Simulation summary

amorphous InGaZnO4 with 6.9 OH per nm², Cl atom (bonded to B) of intact adsorbed BCl3, coverage 0.86 per nm²; PBEsol ΔSCF on r²SCAN+rVV10 geometries (remark: not checked against measurements; one small patch, and a learned potential made the glass; the surface is metastable, as it has a lower form; a bond of the surface opens); Cl 2p3/2 core-level shift with respect to B-bound Cl in gaseous BCl3: -2.86 eV
Ge in place of one Mo atom in the top plane of the Mo(111) surface; RPBE on rescaled rev-vdW-DF2 geometries (remark: the same calculation in rev-vdW-DF2 missed its lab check on pure metals); substitutional formation energy E_form (Ge supplied by solid germanium, Mo removed to solid molybdenum): -1.62 eV; segregation energy relative to the equivalent site 5.2 Å below the surface (negative if this site is favored): -2.09 eV
N dangling bond (backed by two Si) near the interface of Si3N4 on Si(001), 1.6 Å into the amorphous Si3N4 from interface 1, total charge +1, reaction: among the atoms of N-H + H on an anion, a step that breaks Si-Si, N-H and N-H and forms Si-N, Si-H and N-H; HSE06 + transition-state theory with a kT/h prefactor (remark: one path at one site in one model; a more direct path may be much lower; more than one step, with one saddle converged; not checked against measurements); log10 of the zero-point-energy-corrected forward reaction frequency in Hz (s⁻¹) at 125 °C: -32.8; log10 of the zero-point-energy-corrected forward reaction frequency in Hz (s⁻¹) at 400 °C: -13.9; log10 of the ZPE-corrected reverse rate constant in s⁻¹ at 125 °C: -40.2; log10 of the ZPE-corrected reverse rate constant in s⁻¹ at 400 °C: -18.3
dicobalt hexacarbonyl tert-butylacetylene adsorbed on fluorinated monoclinic ZrO2(-111), with 18.0 F per nm², coverage 0.75 per nm², intact; RPBE-D3//r²SCAN+rVV10 (remark: not checked against measurements; the surface is metastable, as it has a lower form); adsorption energy (negative if bound): -0.53 eV
alpha-Fe, S_{Fe}; RPBE (remark: this method missed its lab check); principal value of the isotropic elastic dipole tensor, P (positive = expansive): 3.4 eV
neutral Cr atom interacting with a neutral Ge atom in vacuum, lowest electronic state found, head-on collision, by centre-of-mass energy; scalar-relativistic LDA (remark: not checked against measurements); minimum approach distance at an energy of 1 eV: 1.710 angstrom; minimum approach distance at an energy of 3 eV: 1.623 angstrom; minimum approach distance at an energy of 10 eV: 1.452 angstrom; minimum approach distance at an energy of 30 eV: 1.246 angstrom; minimum approach distance at an energy of 100 eV: 0.993 angstrom; minimum approach distance at an energy of 300 eV: 0.760 angstrom
interstitial H at the coincidence interface of B20 CoSi(001) with TiN(001), one solute atom per 0.77 nm², matched at 4:9 surface cells, rotated by 0°, TiN strained by -2.4% and -2.4%; DFT-PBEsol (remark: the same calculation in r2SCAN missed its lab check; an idealized interface, with no sites tried inside the TiN; the interface was relaxed in a higher electronic state); change in Griffith work of interfacial separation per solute atom (Rice-Wang, negative if embrittling), solute on the CoSi fracture surface: -0.33 eV
one Ta atom on free-standing pristine monolayer 1H-WSe2; rev-vdW-DF2 on r²SCAN+rVV10 geometries (remark: the same calculation in r2SCAN+rVV10 missed its lab check; the highest hop lies on one face, not in the crossing); energy at the penetration transition state, referenced to the free atom: -1.52 eV
polar o-HfO2 with 3.12% of the cations replaced by Mg and 1.56% of the O sites left vacant as compensation, (111) film at -3% biaxial strain, one quasi-random Hf31MgO63 cell, uniform polarization reversal with the polar and spacer layers swapping roles; r²SCAN+rVV10; saddle-point volume per cation site: 32.80 Å^3; computed band gap Eg (at the transition state): 4.46 eV
Co substituting for Al at the Σ3 (112)[1-10] symmetric tilt grain boundary in CsCl-type RuAl, 1.15 solute atoms per nm²; DFT (LDA) (remark: the functionals differ on the solute's moment); Co solute magnetic moment: 0.00 Bohr magnetons
amorphous In-Ga-Zn oxide (In:Ga:Zn = 3:1:1), O atom (bonded to 1 In, 2 Ga and 1 Zn at 1.87 to 2.61 Å), defect-free, quenched sample 3; DFT-r2SCAN (remark: such values missed their lab check; a learned potential made the glass); ¹⁷O quadrupolar coupling constant C_Q: 4.43 MHz; asymmetry ηQ of the quadrupole coupling tensor: 0.17
the aqueous cleavage of the Si-N bond of Si(NH2)3-NH2 (a cluster model of silicon nitride) by water (helped by NH4⁺), 3 further explicit waters, etchant at 1 mol/L, associative path; r²SCAN-D4/SMD//B3LYP-D4 (remark: this method missed its lab check; the change with temperature is unreliable; ωB97M-V's Si-N barriers are far below those from measured etch rates); decadic logarithm of the Eyring–Polanyi rate per bond in s⁻¹ at 80 °C with etchant at 1 mol dm⁻³: 6.2
wurtzite ZnO with Mg on 25% of the cation sites, with the dopants filling adjacent basal planes in turn, stress-free, Zn36Mg12O48 cell, uniform polarization reversal through the layered hexagonal structure; DFT-r2SCAN; half of the polarisation reversal 2P_s along the c-axis: 82.3 μC cm⁻²
gas-phase dissociative ionization e⁻ + Sn(iPr)(NMe2)2 → Sn(iPr)(NMe2)⁺ + NMe2 + 2 e⁻; r²SCAN-D4//ωB97X-D3(BJ) (remark: not checked against measurements); 0 K thermochemical threshold energy: 8.09 eV
BiSbTe3 in P2/m, Cr on Bi's site, an ordered alloy; r²SCAN+rVV10 (remark: this charge state isn't settled); shortest Cr–Te separation, defect charge 0: 2.80 angstrom; Cr off-site displacement, q = 0: 0.30 angstrom; shortest Cr–Te separation, defect charge -1: 2.83 angstrom; Cr off-site displacement, q = -1: 0.21 angstrom
the reaction AlHF2* → AlF2* + H* on Al/Rh-terminated RhAl(110); r²SCAN+rVV10//rev-vdW-DF2 (remark: this method puts whole depositions too far uphill); ΔrE for separately adsorbed species: 0.04 eV
N1 Ta1 in P-6m2, Ru solute, rich limits set by the pure elements or spontaneous vacancies, ignoring other compounds; RPBE on r²SCAN geometries (remark: the same calculation in r2SCAN missed its lab check; may not be converged with the cell's size; this route is in doubt); equilibrium Ea for N-vacancy-assisted diffusion from the ground-state site, Ta-rich: 8.11 eV; N-rich equilibrium activation enthalpy of diffusion via V_N, with its most stable site as the zero of energy: 13.78 eV
NH2⁺ formation by elimination of neutral GeH from gas-phase GeH(NH2)⁺; ωB97M-V//ωB97X-D3(BJ) (remark: not checked against measurements); dissociation energy (T = 0 K): 6.14 eV
amorphous SiO2 with one OH group to six Si (modelled as Si36O75H6), one Kr atom, at one cell's bottleneck, in a ring of 12 Si and 12 O atoms, centred 2.28 Å from the nearest atom of the undisturbed glass, closest contact Kr to O 2.83 Å; rev-vdW-DF2 on r²SCAN+rVV10 geometries (remark: not checked against measurements; the glass is a bond-switching model); overall permeation barrier along the optimal minimum-energy path (MEP) through the glass, referenced to the isolated gas species: 0.75 eV; overall diffusion barrier along the optimal minimum-energy path (MEP) through the glass, referenced to the lowest-energy site: 1.09 eV
Mg at the coincidence interface of Cu(111) with Ti-terminated TiN(111), one solute atom per 0.66 nm², matched at 4:3 surface cells, rotated by 30°, TiN strained by -2.4% and -2.4%; DFT-r2SCAN (remark: not checked against measurements; an idealized interface, with no sites tried inside the TiN; the conductor would break within itself first); E_seg^FS, solute from a bulk substitutional site in Cu to the TiN fracture surface (negative = binding): -0.25 eV
fully lithiated graphite (LiC6), averaged over orientations, single crystal with fully diffuse surfaces; PBEsol + a Boltzmann size-effect model (remark: not checked against measurements; its bulk resistivity comes from a calculation that missed its lab check); 295 K resistivity of a square nanowire, 5 nm × 5 nm cross-section: 51.5 micro-ohm cm; 295 K resistivity of a square nanowire, 10 nm × 10 nm cross-section: 29.7 micro-ohm cm; 295 K resistivity of a square nanowire, 20 nm × 20 nm cross-section: 18.4 micro-ohm cm; 295 K resistivity of a square nanowire, 50 nm × 50 nm cross-section: 11.3 micro-ohm cm
gas-phase reaction Ti(NEtMe)4 + H2S → Ti(NEtMe)3(SH) + HNEtMe; r²SCAN-D4//PBE0-D3(BJ) (remark: not checked against measurements; a lower saddle may have been missed; the barrier from the reactants' complex may be much higher); one-step activation enthalpy at 298 K relative to the separated reactants: -7.9 kJ mol⁻¹
In-Zn-O in the amorphous phase (In:Zn at. ratio 1:3), O atom (neighbours Zn at 1.94 Å (which has 4 O), Zn at 2.05 Å (5 O), In at 2.09 Å (5 O), In at 2.24 Å (5 O); 2.53 Å from the defect) at interstitial H (charge -1; as H on metal; nearest metals Zn at 1.6 Å, Zn at 1.8 Å, In at 2.2 Å, Zn at 2.6 Å and Zn at 3.4 Å); HSE06 on r²SCAN geometries (remark: such values missed their lab check; a learned potential made the glass; usually not the lowest form at this charge; includes a lasting rearrangement of the glass); ¹⁷O quadrupolar coupling constant C_Q: -2.45 MHz; asymmetry ηQ of the quadrupole coupling tensor: 0.28
Ni1 Si1 in Pnma, H_{i}; DFT-r2SCAN; point-defect relaxation volume from a 192-site supercell calculation: 3.3 Å^3; shortest defect–Ni distance: 1.67 angstrom; Bader charge of the H defect atom: -0.29 e
C2 on Hf/N-terminated HfN(100); rev-vdW-DF2 (remark: the program warned about an electronic state); nearest surface Hf distance from adsorbate C: 2.18 angstrom; carbon–carbon bond length in the adsorbate: 1.27 angstrom
transition state of the gas-phase protolysis Rh(acac)3 + HI → Rh(acac)2I + Hacac, singlet path; Hacac: acetylacetone (enol), acac: acetylacetonate; ωB97X-D3(BJ); imaginary frequency magnitude: 106 cm^-1; net charge of the first reactant fragment from Hirshfeld population analysis: 0.37 e
P1 Ta1 in I41md, slip along [1-10] on the (001) plane, between atomic planes 1.90 Å apart; DFT-r2SCAN (remark: not checked against measurements); unstable stacking-fault energy, relaxed only along the normal: 1891 mJ/m²; fractional slip displacement at the energy maximum, relaxed only along the plane normal: 0.25; peak restoring shear stress from the GSFE curve, normal-only relaxation: 25.25 GPa
gaseous AuCl2, name: gold dichloride; CCSD(T)//ωB97X-D3(BJ) (remark: not checked against measurements); ionization energy without geometry relaxation: 10.83 eV; vertical electron affinity: 4.48 eV; adiabatic electron affinity (AEA): 4.57 eV; vertical detachment energy (VDE) of the anion: 4.78 eV
W (110), bare, reaction [C4H11OSi]* + Hf(NMe2)4 → NMe2* + [C4H11OSi]Hf(NMe2)3* (Hf(NMe2)4 = tetrakis(dimethylamido)hafnium) at a full inhibitor layer of methoxytrimethylsilane (bound by SiMe3(OMe) → SiC4H11O* + ½ H2; 2.7 per nm²), 1.48 nm² cell, gas at 10 Pa; transition-state theory on r²SCAN+rVV10 (remark: not checked against measurements; an unconfirmed saddle; the product can fall back, so it assumes a further step that takes 1 s; with estimated vibrations); lg(r_net / s⁻¹) per site, competing pathways excluded, T = 150 °C: -26.0; lg(r_net / s⁻¹) per site, competing pathways excluded, T = 250 °C: -24.8; lg(r_net / s⁻¹) per site, competing pathways excluded, T = 350 °C: -23.9
In-Ga-O in the amorphous phase (In:Ga at. ratio 3:1), In atom (bonded to 5 O; 2.05 Å from the defect) at an O vacancy (charge 0; the missing O was bonded to 4 In; nearest metals In at 1.9 Å, In at 2.1 Å, In at 2.3 Å, In at 3.0 Å and Ga at 3.2 Å); DFT-r2SCAN (remark: such values missed their lab check, which had only other elements; a learned potential made the glass; it may ionize in a larger cell); quadrupole coupling constant C_Q of ¹¹⁵In: 105 MHz; asymmetry ηQ of the quadrupole coupling tensor: 0.48
sinoite (Si2N2O), C_{N}-C_{N} complex, charge +1, spin 1/2, about C1 symmetry, nucleus: Si with 1 O at 1.62 Å, 2 N at 1.71 to 1.72 Å and 1 C at 1.83 Å, 1.83 Å from the atom with the most spin; PBEsol on HSE06 geometries (remark: this charge is never the stable one; the isotropic part lacks core polarization); ²⁹Si isotropic hf coupling (Axx + Ayy + Azz)/3: 20.1 MHz; anisotropic ²⁹Si hyperfine constant b (A∥ = a + 2b): -0.84 MHz
F_O in amorphous In-Ga-Zn-O (In:Ga:Zn = 1:2:1), at an O site originally bonded to Ga at 1.84 Å, Zn at 1.92 Å, In at 2.10 Å, Fermi level at the conduction band minimum, against ½F2 and ½O2; DFT-r2SCAN (remark: a learned potential made the glass; not checked against measurements; one site in one model; in a larger cell the conduction band may take its electrons); E^f (q = -1): 0.59 eV